Computed values

monoclinic HfO2 (P21/c), interstitial Ta, in the lowest form on its migration path by r²SCAN (remark: a rival form or path lies close; the supercell may bias an open shell's anisotropy; not checked against measurements) => lowest principal value of the elastic dipole (positive if it expands the crystal) (charge +2, Fermi level at the valence band top) 11.6 eV, middle principal value of the elastic dipole (positive if it expands the crystal) (charge +2, Fermi level at the valence band top) 21.8 eV, highest principal value of the elastic dipole (positive if it expands the crystal) (charge +2, Fermi level at the valence band top) 25.3 eV
a-Ta$_{2}$O$_{5}$ with a surface OH coverage of 4.7 per nm², MoO2Br2 adsorbed, simulation cell cross-section 1.27 nm² by optB88-vdW//r2SCAN+rVV10 (remark: not checked against measurements; includes a surface proton's move; one patch of a glass that a learned potential made; the slab has a lower form) => molecular adsorption energy (negative if bound) -1.48 eV
NiAs-type PtSb, r2SCAN lattice parameters and atomic positions by r2SCAN + Boltzmann transport with a constant mean free path (remark: not checked against measurements) => transverse orbital magnetoresistance Δρ/ρ (averaged over three axes, with field times mean free path at 100 T nm) 1.7 %, transverse orbital magnetoresistance Δρ/ρ (averaged over three axes, with field times mean free path at 1000 T nm) 38 %, longitudinal orbital magnetoresistance Δρ/ρ (averaged over three axes, with field times mean free path at 100 T nm) 0.64 %, longitudinal orbital magnetoresistance Δρ/ρ (averaged over three axes, with field times mean free path at 1000 T nm) 14 %
InGaZnO$_{4}$ (space group R3m) doped with 3.1×10²¹ cm⁻³ Nb on 25% of the Zn sites, crystalline, Ga and Zn in distinct layers, ordered neutral dopants, lattice constants fixed at pristine r2SCAN values, SOC neglected by TASK on r2SCAN geometries (remark: not checked against measurements) => Fermi level above the conduction band edge (undoped host with as many electrons in rigid bands) 1.899 eV, density of states at the Fermi level (undoped host with as many electrons in rigid bands) 3.3e+21 per eV per cm³
Ti$_{2}$CN (I4$_{1}$/amd), migration of the Si interstitial, alloy with ordered site occupancies by r²SCAN => Bader charge of Si (in the lowest state) 2.81 e, magnetic moment of Si (in the lowest state) 0.0 μB, relaxation volume (in the lowest state) 18.7 Å³, shortest Si-N distance (in the lowest state) 1.75 Å, shortest Si-C distance (in the lowest state) 1.81 Å, shortest Si-Ti distance (in the lowest state) 2.26 Å
a-In–Ga–Zn–O with cation ratio In:Ga:Zn = 1:1:2, Ga atom (bonded to 4 O; 3.44 Å from the defect) at an O vacancy holding one H (charge -1; as H on metal; the missing O was bonded to 1 In and 2 Zn; nearest metals Zn at 1.6 Å, Zn at 1.9 Å, In at 2.0 Å, Zn at 3.0 Å and Zn at 3.1 Å) by LAK on r2SCAN geometries (remark: such values missed their lab check; a learned potential made the glass; it may ionize in a larger cell; metals trap two of the electrons, and in HSE06 such forms are almost never as stable as charge +1) => quadrupole coupling C_Q of ⁷¹Ga 15.3 MHz
diamond cubic Si (Fd$\bar{3}$m), (Ga$_\text{Si}$ + Ga$_\text{Si}$) complex, lowest formation energy configuration for each q by r²SCAN => relaxation volume (charge 0) 8.0 Å³, slope of the formation energy with tensile biaxial strain in the (001) plane (charge 0) -61 meV/%, slope of the formation energy with tensile strain under uniaxial stress along [110] (charge 0, minimum over orientations) -71 meV/%, slope of the formation energy with tensile strain under uniaxial stress along [110] (charge 0, maximum over orientations) 14 meV/%
wurtzite AlN co-doped with Ca (4.17% of cation sites) and Hf (4.17% of cation sites), zero external stress, single Al$_{44}$Ca$_{2}$Hf$_{2}$N$_{48}$ SQS cell, lowest-lying free (unconstrained) switching path found, 48-f.u. cell by r2SCAN+rVV10 => volume per cation site (at the transition state) 21.92 Å³, c/a ratio (at the transition state) 1.597, calculated band gap (at the transition state) 3.7 eV
N on O's site in amorphous Ga-Zn oxide (Ga:Zn = 2:1), at an O site originally bonded to Ga at 1.94 Å, Zn at 1.97 Å, Zn at 1.98 Å, Ga at 2.13 Å by r²SCAN (remark: a learned potential made the glass; not checked against measurements, and a related check on crystals missed; one site in one model) => reaction energy of filling the O vacancy (negative if favourable) (from ½N2, charge 0 when empty and -1 when filled, Fermi level at the conduction band minimum) -1.10 eV, reaction energy of filling the O vacancy (negative if favourable) (from ½N2, charge +2 when empty and -1 when filled, Fermi level at the conduction band minimum) -1.34 eV
the gas-phase dissociative electron attachment e⁻ + SiH2Et2 → SiHEt2 + H⁻ by PBE0-D3(BJ)//ωB97X-D3(BJ) (remark: not checked against measurements) => thermochemical threshold energy at 0 K 3.17 eV
beta-Si$_{3}$N$_{4}$ (0001) with 6.0 OH and 6.0 NH groups per nm², reaction O-H* + Ru(EtCp)(dmpd) → O-Ru(dmpd)* + EtCpH (Ru(EtCp)(dmpd) = (2,4-dimethylpentadienyl)(ethylcyclopentadienyl)ruthenium), in-plane cell area 1.50 nm², pressure of the gas 10 Pa by transition-state theory on r2SCAN+rVV10 (remark: this method missed its lab check on sticking probabilities; the slab has a lower form; with estimated vibrations) => log10 of the net rate per site in s⁻¹, ignoring competing reactions (150 °C) -17.9, log10 of the net rate per site in s⁻¹, ignoring competing reactions (250 °C) -14.7, log10 of the net rate per site in s⁻¹, ignoring competing reactions (350 °C) -12.3, log10 of the net rate per site in s⁻¹, ignoring competing reactions (450 °C) -10.6
wurtzite Al0.75Sc0.25N with Be on 4.17% of the cation sites and O on 4.17% of the anion sites, stress-free, one quasi-random Al34Sc12Be2N46O2 cell by r2SCAN+rVV10 => mean Bader charge of Al 2.50 e, mean Bader charge of Sc 1.89 e, mean Bader charge of Be 1.73 e, mean Bader charge of N -2.34 e, mean Bader charge of O -1.71 e
solid In2(C7H10F6NO2)2(Me)4 (C7H10F6NO2 has SMILES COCCNCC([O-])(C(F)(F)F)C(F)(F)F), 2 formula units per primitive cell of the P21/c molecular crystal by r2SCAN+rVV10//rev-vdW-DF2 (remark: the same calculation in rev-vdW-DF2 missed its lab check on differences between like compounds; melting and decomposition are ignored) => log10 of the vapor pressure in Pa (25 °C) -7.3, log10 of the vapor pressure in Pa (100 °C) -2.3, log10 of the vapor pressure in Pa (150 °C) 0.1, log10 of the vapor pressure in Pa (200 °C) 1.9, sublimation temperature at a vapor pressure of 1 Torr 480 K
MeOH adsorbed on Ir(111), with a quarter layer of O in fcc hollows (2×2), molecular adsorption, coverage 0.98 nm⁻² by rev-vdW-DF2 (remark: not checked against measurements) => adsorption energy (negative if bound) -0.88 eV
an isolated pair of neutral Si and Pd atoms, lowest electronic state found, head-on collision, by centre-of-mass energy by scalar-relativistic CCSD(T) (remark: not checked against measurements) => distance of closest approach (at 3000 eV) 0.3612 Å
the reaction Ru(C6H6)(chd)* → Ru(cyclo[CH2CHCHCHCHCH])(C6H6)* + H* on Ru(0001), chd: 1,3-cyclohexadiene by r2SCAN+rVV10//rev-vdW-DF2 (remark: this method puts whole depositions too far uphill) => reaction energy (each species adsorbed separately) -2.85 eV